With DFT-PBE, we obtain for Ti4CoAl7 (space group Imm2) (-1.5% biaxial strain in the (001) plane) a unit-cell parameter a of 3.827 angstrom, a unit cell dimension b of 3.855 angstrom, a length of lattice vector c of 24.50 angstrom, a mass density of 4.036 g/cc, a mean nearest-neighbor separation of 2.705 angstrom and a minimum first-shell coordination distance d_min of Ti of 2.682 angstrom.
Calculations on an isolated sheet of GaIn₅Se₆ with PBE+D3(BJ) (remark: doubtful) yield a harmonic average of the effective mass of holes over crystal directions of 3.863 mₑ.
With PET-OMAD-S (machine-learned potential), we obtain for Al4PAs2Sb (space group Pm) an atomic volume of 23.6 Å³/atom.
With DFT-PBE, we obtain for trigonal MoTaCN (space group P3m1, No. 156) (sheared by +3.6% between the [0001] and [1-100] axes) a near-Fermi-level density of states (DOS, window half-width ≈ 0.2 eV) of 0.275 states/eV per atom, an avg. Fermi velocity vF of 3.455 10⁵ m/s, an E_strain of 10.71 meV/atom and a stress in shear of 8.811 GPa.
Calculations on tetragonal KCsH₂F₄ (space group I422, No. 97) (+0.8% (001) biaxial strain) with DFT-PBEsol yield a (001) out-of-plane strain of -0.560 %.
With DFT-PBEsol, we obtain for tetragonal Au₄LaRbO₈ (space group I-4, No. 82) (under biaxial strain of -3.6% in the (001) plane, other dimensions fixed) a mean nearest-neighbor separation of 2.066 angstrom, a minimum first-shell coordination distance d_min of Au of 1.979 angstrom and a longest Au bond length in the first coordination shell of 1.992 angstrom.
Experiment gives unstrained ZrO2 (phase not stated) a static permittivity of 25 (approximate value). With DFT-PBEsol, we obtain for anatase-type ZrO2 (space group I41/amd) (+1.5% biaxial strain in the (001) plane) a static relative permittivity of 17.2.
Calculations on monoclinic SnPb₂Hg (space group Cm, No. 8) (at 3 gigapascals) with DFT (r2SCAN) yield a DOS at EF of 0.469 states/eV per atom and an avg. Fermi velocity vF of 10.86 10⁵ m/s.
With DFT-PBEsol, we obtain for monoclinic Al₂Ga₂P₃As (space group Pm, No. 6) (+1.2% (100) biaxial strain) (remark: doubtful) a static relative permittivity of 12.4.
Calculations on hexagonal ordered W₀.₅Mo₀.₅Se₂ (space group P-6m2, No. 187) (-1% (0001) biaxial strain) with GFN1-xTB (tight binding) (remark: doubtful: it relaxed to a cell whose proportions differ from the given one's by over 8%) yield an electron effective mass m* of 0.72 mₑ.
With DFT-PBEsol, we obtain for In2AlGaO6 (space group R3) (+2% biaxial strain in the (0001) plane) an atomic volume of 10.9 Å³/atom.
With DFT (LDA), we obtain for monoclinic ReMoSe₄ (space group Cm, No. 8) (constrained to the MoReTe₄ lattice) a near-Fermi-level density of states (DOS, window half-width ≈ 0.2 eV) of 0.532 states/eV per atom and a largest on-site spin moment of 0.000 μ_B.